Simulation summary

compound  space group  case  functional  result  measured
TaRhGe  Pnma, no. 62  -  DFT-r2SCAN  shear modulus 102 GPa; Young's modulus of elasticity 266 GPa  -
1T-Li$_{2}$NiO$_{2}$  -  -  r2SCAN+U  theoretical density 4.18 g cm⁻³; energy relative to the most stable decomposition products 0 meV/atom  -
Rb$_{3}$FeO$_{3}$  C2/m, no. 12  -  DFT-HSE06  theoretical electronic band gap 3.53 eV  -
ordered Sn$_{0.5}$Ge$_{0.5}$Se  Pmc2$_{1}$, no. 26  -  rev-vdW-DF2  ΔE$_{f}$ -0.35 eV/atom  -
Dy$_{2}$Mo$_{2}$O$_{7}$ pyrochlore  -  -  DFT-r2SCAN  shear modulus 87 GPa; Young's modulus of elasticity 229 GPa  -
Ba$_{2}$Ag$_{2}$O$_{5}$  Pna2$_{1}$, no. 33  -  r2SCAN+U+rVV10  theoretical minimum vertical gap between the valence and conduction bands 1.44 eV  -
Fe$_{5}$Ge$_{2}$  C2/m, no. 12  -  r2SCAN+rVV10  magnetic moment enhancement for a volume increase of 1% 0.69 %  -
AgIn$_{3}$As$_{2}$S$_{2}$  P$\bar{4}$m2, no. 115  -  DFT-r2SCAN  shear modulus 21 GPa; Young's modulus of elasticity 56 GPa  -
PbTi(BO$_{3}$)$_{2}$(0001) surface  R$\bar{3}$, no. 148  -  r2SCAN+rVV10  surface energy γ 0.57 J m-2  -
FeInF$_{6}$(2$\bar{1}$$\bar{1}$3) surface  R$\bar{3}$, no. 148  -  r2SCAN+U  surface energy γ 0.61 J m-2  -
Pb$_{7}$Bi$_{4}$Se$_{13}$  C2/m, no. 12  -  DFT-HSE06  theoretical minimum vertical gap between the valence and conduction bands 0.95 eV  band gap 0.29 eV (monoclinic)
V6O11  P-1  -  r2SCAN+U+rVV10  K$_{0}$ 205 GPa  -
ThCr2Si2-type BaCo$_{2}$As$_{2}$  I4/mmm, no. 139  -  DFT-r2SCAN  magnetization M 0.00 μB per atom  -
CuCrTeO$_{6}$  P4$_{2}$nm, no. 102  pair: Cr Cu  a learned potential, in random cells that it relaxed and DFT didn't  MLFF-predicted energy of ordering for MLFF-relaxed structures not relaxed in DFT 9 meV/atom  -
FePd$_{5}$  Cmmm, no. 65  -  DFT-r2SCAN  volume increase of the N-filled structure relative to the unfilled host 41.6 %; average binding energy per N atom in the voids -1.23 eV; nitrogen uptake in atoms per formula unit 4; ΔE vs. competing phases (N-filled host) 498 meV/atom; abs(ΔV) per N atom added 9.09 Å^3  -
ScMnPt$_{2}$  P4/mmm, no. 123  -  DFT-r2SCAN  K$_{0}$ 164 GPa  -
LiMgAlF$_{6}$  P321, no. 150  -  r2SCAN+rVV10  volume per atom 9.8 Å3/atom  -
Sc$_{6}$SbSe$_{4}$(130) surface  Cmcm, no. 63  -  DFT-r2SCAN  work function 3.18 eV  -
chlorotrifluorosilane(310) surface  Cmc2$_{1}$, no. 36  -  r2SCAN+rVV10  surface energy γ 0.09 J m-2  -
NbFeB  P$\bar{6}$2m, no. 189  -  r2SCAN+rVV10  magnetization M 0.12 μB per atom  -
Hf$_{4}$IrAg  P4/mmm, no. 123  -  DFT-r2SCAN  magnetization M 0.00 μB per atom  -
BaMgCrF$_{7}$(10$\bar{2}$) surface  P2$_{1}$/c, no. 14  -  r2SCAN+U  valence band maximum below the vacuum level 6.78 eV  -
LiPH$_{2}$Se$_{2}$  C2/m, no. 12  -  DFT-r2SCAN  volume per atom 19.3 Å3/atom  -
Li$_{4}$RuH$_{5}$(110) surface  I4/m, no. 87  -  DFT-PBEsol  work function 1.43 eV  -